Compound	Symmetry	System	Functional	Result
NiCu5	C2/m	-2% biaxial strain in the (001) plane	PET-OMAD-S (machine-learned potential)	total energy per atom referenced to zero strain 9.403 meV per atom; ⟨σ∥⟩ (tension positive) -7.199 GPa
FeCo4Ni	P3m1, trigonal	+1% (0001) biaxial strain	EAM (force field)	total energy per atom referenced to zero strain 2.254 meV per atom; ⟨σ∥⟩ (tension positive) 3.151 GPa
rock-salt RbBr	Fm-3m	+2% biaxial strain in the (001) plane, other dimensions held	SevenNet-l3i5 (machine-learned potential)	total energy per atom referenced to zero strain 3.017 meV per atom; ⟨σ∥⟩ (tension positive) 0.519 GPa
BaPbSn2O6	P4/mmm, tetragonal	under uniaxial strain of +1.6% in the [110] direction, other dimensions fixed	r²SCAN+rVV10	total energy per atom referenced to zero strain 3.018 meV per atom; applied uniaxial stress (σ > 0 for tension) 4.723 GPa
Zn4InGaO7	P6_3/mmc, hexagonal	+2.4% (0001) biaxial strain	DFT (PBE)	total energy per atom referenced to zero strain 9.616 meV per atom; ⟨σ∥⟩ (tension positive) 5.166 GPa
Pb2STe	R-3m, rhombohedral	-0.5% (11-20) biaxial strain	optB88-vdW	total energy per atom referenced to zero strain 0.413 meV per atom; ⟨σ∥⟩ (tension positive) -0.414 GPa
CrFeO3	R3c	+1% biaxial strain in the (0001) plane	SevenNet-0 (machine-learned potential)	total energy per atom referenced to zero strain 1.680 meV per atom; ⟨σ∥⟩ (tension positive) 2.573 GPa
scheelite-type silver perrhenate	-	+2.4% (100) biaxial strain	DFT (r2SCAN)	total energy per atom referenced to zero strain 2.828 meV per atom; ⟨σ∥⟩ (tension positive) 1.483 GPa
Hf3Nb2Mo3N8	Pm	+3% uniaxial strain along [100], other dimensions held	PET-OMat-S (machine-learned potential)	total energy per atom referenced to zero strain 11.73 meV per atom; applied uniaxial stress (σ > 0 for tension) 10.94 GPa
MoSeTe	P-6m2, hexagonal	+1.2% (0001) biaxial strain	rev-vdW-DF2	total energy per atom referenced to zero strain 3.438 meV per atom; ⟨σ∥⟩ (tension positive) 2.075 GPa
silicon carbide (SiC)	P6_3mc, hexagonal	+0.5% (0001) biaxial strain	DFT (PBEsol)	total energy per atom referenced to zero strain 0.929 meV per atom; ⟨σ∥⟩ (tension positive) 2.922 GPa
cesium strontium chloride (CsSrCl3)	Cm, monoclinic	uniaxially strained by -0.75% along [100]	DFT (PBEsol)	total energy per atom referenced to zero strain 0.126 meV per atom; applied uniaxial stress (σ > 0 for tension) -0.130 GPa
epsilon-lutetium sulfide	-	uniaxially strained by -2% along [11-20]	SevenNet-0 (machine-learned potential)	total energy per atom referenced to zero strain 1.984 meV per atom; applied uniaxial stress (σ > 0 for tension) -1.320 GPa
Sn3SiO8	Cmmm, orthorhombic	uniaxially strained by +2% along [001]	rigid-ion Morse (force field)	total energy per atom referenced to zero strain 4.956 meV per atom; applied uniaxial stress (σ > 0 for tension) 7.136 GPa
Cd3ZnSe4	P2_1, monoclinic	uniaxially strained by +1% along [001]	Stillinger-Weber (force field)	total energy per atom referenced to zero strain 0.648 meV per atom; applied uniaxial stress (σ > 0 for tension) 0.805 GPa
Pd3Pb2S2	R-3m	-2% uniaxial strain along [11-20]	DFT (PBE)	total energy per atom referenced to zero strain 1.308 meV per atom; applied uniaxial stress (σ > 0 for tension) -0.983 GPa